DFT results

compound, space group, method, lattice constant a [Å], lattice constant b [Å], lattice constant c [Å], density [g/cm³], mean distance to the nearest neighbour [Å], β of the conventional cell [°]
Mg4PdZn, C2/m, GGA-PBE, 10.66, 3.324, 6.670, 3.983, 2.770, 108.4